Simulation summary

NiAl (nickel monoaluminide) in No. 221, surface step running in the [011] direction on the (100) facet with aluminum termination, most stable PBEsol step-edge termination at mid-range chemical potentials (least coordinated atom: Al, CN 6), stoichiometric, without reconstruction, 1 layer high, derived from the (2 -1 1) vicinal face with 4.0 Å terraces, atom considered: Ni with CN 10 at cutoff radius 2.98 Å
functional: PBEsol
outward displacement from the bulk site (normal to the vicinal surface): -0.01 Å
mean change in its bond lengths from the bulk: -1.1 %
centre of its occupied d states (relative to the Fermi level): -2.44 eV

RuAl (ruthenium aluminide) in No. 221, step running along the [001] direction on the (110) facet, single-height unreconstructed steps separated by 14.7 Å terraces on (430), edge termination ranked second in stability by PBEsol at the centre of the chemical potential window, lowest coordination number 8 on Ru, 0.5 Al atoms missing per period with respect to bulk and terraces, averaged over Al sites having 10 neighbours out to 3.09 Å
functional: PBEsol
outward displacement from the bulk site (normal to the vicinal surface): -0.01 Å
mean change in its bond lengths from the bulk: 0.3 %

Cu (copper) in No. 225, open ledge with line direction [11-2] on the (111)-oriented surface, Cu atom coordinated by 10 atoms within 3.03 Å, non-reconstructed (354) vicinal with single-height steps separating terraces of width 10.1 Å
functional: PBEsol
outward displacement from the bulk site (normal to the vicinal surface): 0.05 Å
mean change in its bond lengths from the bulk: -0.1 %
centre of its occupied d states (relative to the Fermi level): -2.68 eV

CoSi2 (cobalt disilicide), open ledge with line direction [11-2] on the (111)-oriented surface, CaF2 structure, unreconstructed (153) vicinal slab, single-height steps separated by 5.6 Å terraces ending in an intact Si-Co-Si sandwich, energetically preferred edge in PBEsol midway between the Si-rich and Co-rich limits, 1 additional Si per step period over bulk and terraces, most undercoordinated atom Si with 5 neighbors, for the cobalt atom having 6 neighbors in a 2.76 Å radius
functional: PBEsol
outward displacement from the bulk site (normal to the vicinal surface): -0.03 Å
mean change in its bond lengths from the bulk: -1.4 %
centre of its occupied d states (relative to the Fermi level): -2.08 eV

Mo (molybdenum) in No. 229, kink in the [1-11]-directed step bounding the (110) terrace, 7-fold coordinated Mo site (neighbors within 3.25 Å) on vicinal (17 14 -5) with 9.1 Å wide terraces and a kink–kink distance of 11.7 Å, no reconstruction
functional: PBEsol
outward displacement from the bulk site (normal to the vicinal surface): -0.24 Å
mean change in its bond lengths from the bulk: -4.3 %
centre of its occupied d states (relative to the Fermi level): -2.10 eV

TiN in Fm-3m, open step along [11-2] on the N-ended (111) surface, unreconstructed, one layer high, from the vicinal (375) surface with terraces 7.4 Å wide, second lowest-energy edge termination in PBEsol at midway chemical potentials, whose least coordinated atom is N with 2 neighbours, stoichiometric, mean over the N atoms with 3 neighbours within 2.53 Å
functional: PBEsol
outward displacement from the bulk site (normal to the vicinal surface): -0.17 Å
mean change in its bond lengths from the bulk: -9.4 %

NiSi2 (nickel disilicide) in No. 225, (110) surface, fluorite-type structure, 17.1 Å slab, relaxed in the 1×1 cell, cut between atomic planes 1.90 Å apart, with Ni and Si outermost on both sides, for the outermost Si atom
functional: r2SCAN
outward displacement from the bulk site: 0.01 Å
lateral displacement from the bulk site: 0.09 Å
Bader charge: 0.24 e
shortest Si-Ni distance: 2.384 Å

WSi2 (tungsten disilicide), step running along the [1-11] direction on the (110) facet, C11b structure, unreconstructed, one layer high, from the vicinal (2 1 -1) surface with terraces 5.9 Å wide, third lowest-energy edge termination in PBEsol at midway chemical potentials, whose least coordinated atom is W with 5 neighbours, with 1 fewer Si atom per period than the crystal and its terraces would have, for the Si atom with 9 neighbours within 3.13 Å
functional: PBEsol
outward displacement from the bulk site (normal to the vicinal surface): 0.07 Å
mean change in its bond lengths from the bulk: -0.2 %